thermal ALD of tungsten films on W(110) from W(CH3)6, with H2O2 as the second reactant, doses: 10 Pa for 2 s then 100 Pa for 10 s, with 5 s purges by a mean-field microkinetic model on optB88-vdW//rev-vdW-DF2 (worse than guessing on published processes) (remark: this model missed its lab check; the model has no sink for the precursor's carbon, so any that stays limits growth; saturation is unsure, as dense layers rebuild the surface; self-limited growth) => net W GPC at 300 °C 2.3 atoms/nm², net W GPC at 400 °C 2.6 atoms/nm²